We ran PBEsol on Cu2AgTaSe4 in P-42m and found that its lattice constant a is 5.652 Å and its lattice constant c is 6.009 Å. When trigonal PtAsBr in P3m1 is calculated with PBE+D3(BJ), the lattice constant a is 3.628 Å, the lattice constant c is 5.767 Å, the density is 8.841 g/cm³, the mean distance to the nearest neighbour is 2.559 Å and the mean spacing of the layers is 5.767 Å. We ran PBEsol on orthorhombic Ta<sub>2</sub>NbSi<sub>6</sub> (tantalum niobium silicide) in C222 and found that its lattice constant a is 4.769 Å, its lattice constant b is 8.263 Å and its lattice constant c is 6.566 Å. When monoclinic TaSnS<sub>2</sub>Se<sub>2</sub> in Pm is calculated with PBE+D3(BJ), the lattice constant a is 5.809 Å, the lattice constant b is 3.577 Å, the lattice constant c is 6.630 Å, the density is 6.290 g/cm³, the mean distance to the nearest neighbour is 2.532 Å and the β of the conventional cell is 91.40 °. We ran r²SCAN on phosphorus substituting for oxygen (P<sub>O</sub>) (site 2 of 4) in monoclinic Y<sub>2</sub>TaNbO<sub>8</sub> (yttrium tantalum niobium oxide) in C2 (P doping level: 6.25%) and found that its lattice constant a is 7.261 Å, its lattice constant b is 11.25 Å, its lattice constant c is 5.173 Å, its mean distance from the doped site to its nearest neighbour is 2.403 Å and its change in volume per atom is 7.156 %. When TaNbN in P3m1 is calculated with PBEsol, the lattice constant a is 3.100 Å and the lattice constant c is 4.799 Å. When orthorhombic Ga<sub>2</sub>Al<sub>2</sub>As<sub>3</sub>Sb in Pmm2 is calculated with PBEsol, the lattice constant a is 4.093 Å, the lattice constant b is 8.197 Å, the lattice constant c is 5.781 Å, the density is 4.622 g/cm³, the mean distance to the nearest neighbour is 2.482 Å and the mean distance from Al to its 4 nearest neighbours is 2.511 Å. When orthorhombic NbW<sub>2</sub>MoSe<sub>8</sub> (niobium tungsten molybdenum selenide) in Pmm2 is calculated with r2SCAN+D3(BJ), the lattice constant a is 3.342 Å, the lattice constant b is 12.92 Å and the lattice constant c is 5.787 Å.